Simulation summary

1. HfZrO4 [P-1], Pd on Hf's site, an ordered alloy, in the growth that favours it most, with chemical potentials relative to the elements of -0.08 eV for Pd and -9.21 eV for Hf: r2SCAN with HSE06 band edges (remark: not checked against measurements) E<sub>f</sub>(q = 0, E<sub>F</sub> = E<sub>VBM</sub>) 2.01 eV, E<sub>f</sub>(q = -1, E<sub>F</sub> = E<sub>VBM</sub>) 4.45 eV, E<sub>f</sub>(q = -2, E<sub>F</sub> = E<sub>VBM</sub>) 6.99 eV, E<sub>f</sub>(q = -3, E<sub>F</sub> = E<sub>VBM</sub>) 11.24 eV, E<sub>f</sub>(q = -4, E<sub>F</sub> = E<sub>VBM</sub>) 16.11 eV, defect formation energy with E<sub>F</sub> halfway between the VBM and CBM 1.61 eV
2. ordered Mg<sub>0.5</sub>Zn<sub>0.5</sub>Se [P-4m2, No. 115], tantalum at the zinc position, ordered alloy, under the most favorable growth conditions for the defect, Δμ_Ta = -0.11 eV and Δμ_Zn = -0.21 eV relative to the elemental phases: r2SCAN+rVV10 with HSE06 band edges (remark: the defect may not keep this charge in a larger cell; not checked against measurements) E<sub>f</sub>(q = -2, E<sub>F</sub> = E<sub>VBM</sub>) 9.89 eV
3. galena (lead sulfide), fluorine interstitial, dopant-favourable growth limit, μ_F − μ_F(elemental) = -3.22 eV: r2SCAN+rVV10 with HSE06 band edges + a hydrogenic model with r2SCAN's band mass (remark: a lower state may be missing; not checked against measurements) E<sub>f</sub>(q = 0, E<sub>F</sub> = E<sub>VBM</sub>) 0.91 eV
4. 2H-molybdenum ditelluride, lithium at the molybdenum position, at the chemical-potential limit giving the lowest formation energy, Δμ(Li) = -1.77 eV, Δμ(Mo) = -0.92 eV (elemental references): r2SCAN+rVV10 with HSE06 band edges (remark: the defect may not keep this charge in a larger cell; an unsure finite-size correction; not checked against measurements) E<sub>f</sub>(q = -4, E<sub>F</sub> = E<sub>VBM</sub>) 7.25 eV
5. baddeleyite (zirconia), nitrogen at the oxygen position, Wyckoff position 4e, coordinated by 3 Zr and 1 O at 2.21 Å on average, chemical potentials chosen to minimize the formation energy, μ_N = -1.03 eV and μ_O = -4.17 eV referenced to the elements: r2SCAN with HSE06 band edges (remark: not checked against measurements) E<sub>f</sub>(q = +1, E<sub>F</sub> = E<sub>VBM</sub>) 0.65 eV
6. rhombohedral molybdenum disulfide, palladium interstitial, dopant-favourable growth limit, μ_Pd − μ_Pd(elemental) = -0.01 eV: r2SCAN+rVV10 with HSE06 band edges (remark: a lower state may be missing; not checked against measurements) E<sub>f</sub>(q = 0, E<sub>F</sub> = E<sub>VBM</sub>) 1.36 eV, defect formation energy with E<sub>F</sub> halfway between the VBM and CBM 1.36 eV
7. Ga3AlP4 [P-43m], Sb on Al's site, an ordered alloy, in the growth that favours it most, with chemical potentials relative to the elements of 0 eV for Sb and -1.49 eV for Al: r2SCAN with HSE06 band edges (remark: not checked against measurements) E<sub>f</sub>(q = +2, E<sub>F</sub> = E<sub>VBM</sub>) -0.28 eV, E<sub>f</sub>(q = +1, E<sub>F</sub> = E<sub>VBM</sub>) 0.83 eV, E<sub>f</sub>(q = 0, E<sub>F</sub> = E<sub>VBM</sub>) 2.38 eV, E<sub>f</sub>(q = -1, E<sub>F</sub> = E<sub>VBM</sub>) 4.70 eV, E<sub>f</sub>(q = -2, E<sub>F</sub> = E<sub>VBM</sub>) 7.29 eV, defect formation energy with E<sub>F</sub> halfway between the VBM and CBM 1.97 eV
8. alpha-As2Te3 [C2/m], interstitial Ag, in the growth that favours it most, with chemical potentials relative to the elements of -0.12 eV for Ag: r2SCAN+rVV10 with HSE06 band edges + a hydrogenic model with r2SCAN's band mass (remark: a lower state may be missing; not checked against measurements) E<sub>f</sub>(q = 0, E<sub>F</sub> = E<sub>VBM</sub>) 0.97 eV
9. ordered Mg<sub>0.5</sub>Zn<sub>0.5</sub>O [Pmc2<sub>1</sub>, No. 26], lanthanum at the magnesium position, ordered alloy, under the most favorable growth conditions for the defect, Δμ_La = -4.26 eV and Δμ_Mg = -2.66 eV relative to the elemental phases: r2SCAN with HSE06 band edges (remark: the host itself is unstable; the chemical potentials are unsure; not converged with the cell's size; not checked against measurements) E<sub>f</sub>(q = +1, E<sub>F</sub> = E<sub>VBM</sub>) -1.91 eV, defect formation energy with E<sub>F</sub> halfway between the VBM and CBM 0.03 eV
10. rhombohedral barium titanate [R3m, No. 160], gold at the titanium position, at the chemical-potential limit giving the lowest formation energy, Δμ(Au) = 0 eV, Δμ(Ti) = -8.9 eV (elemental references): r2SCAN with HSE06 band edges (remark: not checked against measurements) E<sub>f</sub>(q = +1, E<sub>F</sub> = E<sub>VBM</sub>) 0.54 eV, E<sub>f</sub>(q = 0, E<sub>F</sub> = E<sub>VBM</sub>) 2.31 eV, E<sub>f</sub>(q = -1, E<sub>F</sub> = E<sub>VBM</sub>) 4.19 eV, E<sub>f</sub>(q = -2, E<sub>F</sub> = E<sub>VBM</sub>) 6.52 eV, E<sub>f</sub>(q = -3, E<sub>F</sub> = E<sub>VBM</sub>) 9.37 eV, defect formation energy with E<sub>F</sub> halfway between the VBM and CBM 2.21 eV
11. luzonite Ga<sub>0.75</sub>Al<sub>0.25</sub>As [P-43m, No. 215], iodine at the arsenic position, ordered alloy, under the most favorable growth conditions for the defect, Δμ_I = -1.06 eV and Δμ_As = -0.9 eV relative to the elemental phases: r2SCAN with HSE06 band edges (remark: not checked against measurements) E<sub>f</sub>(q = +2, E<sub>F</sub> = E<sub>VBM</sub>) 0.41 eV, E<sub>f</sub>(q = 0, E<sub>F</sub> = E<sub>VBM</sub>) 3.18 eV, defect formation energy with E<sub>F</sub> halfway between the VBM and CBM 2.09 eV
12. ferroelectric lithium niobate [R3c, No. 161], iridium at the lithium position, at the chemical-potential limit giving the lowest formation energy, Δμ(Ir) = 0 eV, Δμ(Li) = -3.08 eV (elemental references): r2SCAN with HSE06 band edges (remark: an unsure finite-size correction; not checked against measurements) E<sub>f</sub>(q = +6, E<sub>F</sub> = E<sub>VBM</sub>) -10.81 eV, E<sub>f</sub>(q = +5, E<sub>F</sub> = E<sub>VBM</sub>) -10.35 eV
13. ferroelectric strontium bismuth tantalate, chromium interstitial, using elemental reference phases for the atomic chemical potentials: HSE06 hybrid DFT (remark: a lower state may be missing; an unsure finite-size correction; a hybrid suits this metal reservoir poorly; not checked against measurements) E<sub>f</sub>(q = +6, E<sub>F</sub> = E<sub>VBM</sub>) -11.90 eV
14. ordered Mg<sub>0.75</sub>Cd<sub>0.25</sub>Te [P-43m, No. 215], gadolinium at the magnesium position, ordered alloy, under the most favorable growth conditions for the defect, Δμ_Gd = -2.64 eV and Δμ_Mg = -1.02 eV relative to the elemental phases: r2SCAN+rVV10 with HSE06 band edges (remark: the guest's 4f shell is frozen; not checked against measurements) E<sub>f</sub>(q = +1, E<sub>F</sub> = E<sub>VBM</sub>) -0.39 eV, E<sub>f</sub>(q = -1, E<sub>F</sub> = E<sub>VBM</sub>) 4.61 eV, E<sub>f</sub>(q = -2, E<sub>F</sub> = E<sub>VBM</sub>) 7.92 eV, E<sub>f</sub>(q = -3, E<sub>F</sub> = E<sub>VBM</sub>) 10.77 eV, defect formation energy with E<sub>F</sub> halfway between the VBM and CBM 0.98 eV
15. Al<sub>3</sub>N<sub>4</sub>Y [Cm, No. 8], cerium at the aluminum position, ordered alloy, lattice site 2a, coordination shell N ×4 at avg. 1.96 Å, best-case growth for forming this defect, Δμ(Ce) = -2.37 eV, Δμ(Al) = -2.23 eV w.r.t. the pure elements: r2SCAN with HSE06 band edges (remark: the host itself is unstable; the chemical potentials are unsure; not converged with the cell's size; not checked against measurements) E<sub>f</sub>(q = +1, E<sub>F</sub> = E<sub>VBM</sub>) -1.29 eV, E<sub>f</sub>(q = 0, E<sub>F</sub> = E<sub>VBM</sub>) 0.67 eV, E<sub>f</sub>(q = -1, E<sub>F</sub> = E<sub>VBM</sub>) 4.33 eV, defect formation energy with E<sub>F</sub> halfway between the VBM and CBM 0.56 eV
16. diamond-cubic Ge [Fd-3m], Cu on Ge's site, in the growth that favours it most, with chemical potentials relative to the elements of 0 eV for Cu and 0 eV for Ge: r2SCAN with HSE06 band edges (remark: an unsure finite-size correction; not checked against measurements) E<sub>f</sub>(q = 0, E<sub>F</sub> = E<sub>VBM</sub>) 1.83 eV
17. zincblende zinc sulfide, phosphorus at the sulfur position, at the chemical-potential limit giving the lowest formation energy, Δμ(P) = -0.4 eV, Δμ(S) = -1.77 eV (elemental references): r2SCAN with HSE06 band edges (remark: not checked against measurements) E<sub>f</sub>(q = -1, E<sub>F</sub> = E<sub>VBM</sub>) 2.32 eV, defect formation energy with E<sub>F</sub> halfway between the VBM and CBM 0.63 eV
18. magnesium aluminate spinel, tantalum interstitial, dopant-favourable growth limit, μ_Ta − μ_Ta(elemental) = 0 eV: r2SCAN with HSE06 band edges (remark: a lower state may be missing; not checked against measurements) E<sub>f</sub>(q = +2, E<sub>F</sub> = E<sub>VBM</sub>) 0.27 eV, E<sub>f</sub>(q = +1, E<sub>F</sub> = E<sub>VBM</sub>) 5.88 eV, E<sub>f</sub>(q = 0, E<sub>F</sub> = E<sub>VBM</sub>) 11.99 eV, E<sub>f</sub>(q = -1, E<sub>F</sub> = E<sub>VBM</sub>) 18.89 eV, E<sub>f</sub>(q = -2, E<sub>F</sub> = E<sub>VBM</sub>) 26.19 eV
19. MgZn3Se4 [P-43m], La on Zn's site, an ordered alloy, in the growth that favours it most, with chemical potentials relative to the elements of -3.31 eV for La and -0.01 eV for Zn: r2SCAN with HSE06 band edges + a hydrogenic model with r2SCAN's band mass (remark: not converged with the cell's size; not checked against measurements) E<sub>f</sub>(q = 0, E<sub>F</sub> = E<sub>VBM</sub>) 2.65 eV
20. zinc-blende CdTe [F-43m], B on Cd's site, in the growth that favours it most, with chemical potentials relative to the elements of 0 eV for B and -1.03 eV for Cd: r2SCAN+rVV10 with HSE06 band edges (remark: not checked against measurements) E<sub>f</sub>(q = +1, E<sub>F</sub> = E<sub>VBM</sub>) 1.11 eV, defect formation energy with E<sub>F</sub> halfway between the VBM and CBM 1.89 eV
21. α-quartz SiO2 [P3221], interstitial Pt, with the pure elements as reservoirs: HSE06 hybrid DFT (remark: a lower state may be missing; a hybrid suits this metal reservoir poorly; not checked against measurements) E<sub>f</sub>(q = +2, E<sub>F</sub> = E<sub>VBM</sub>) -0.70 eV
22. silicon carbodiimide nitride [Aea2, No. 41], lanthanum at the carbon position, Δμ_La = -5.03 eV, Δμ_C = 0 eV, relative to the elemental phases: r2SCAN with HSE06 band edges + a polaron self-interaction correction (remark: the host itself is unstable; the chemical potentials are unsure; not converged with the cell's size; not checked against measurements) E<sub>f</sub>(q = 0, E<sub>F</sub> = E<sub>VBM</sub>) 5.36 eV
23. cubic scandium oxide, silver at the scandium position, Wyckoff 8a site with 6 O neighbours, mean distance 2.12 Å, chemical potentials set to the elemental phases: HSE06 hybrid DFT (remark: a hybrid suits this metal reservoir poorly; not checked against measurements) E<sub>f</sub>(q = -2, E<sub>F</sub> = E<sub>VBM</sub>) 15.40 eV
24. ordered In<sub>0.25</sub>Al<sub>0.75</sub>As [P-43m, No. 215], nickel at the aluminum position, ordered alloy, under the most favorable growth conditions for the defect, Δμ_Ni = -0.36 eV and Δμ_Al = -1.02 eV relative to the elemental phases: r2SCAN with HSE06 band edges (remark: the defect may not keep this charge in a larger cell; not checked against measurements) E<sub>f</sub>(q = +2, E<sub>F</sub> = E<sub>VBM</sub>) 1.96 eV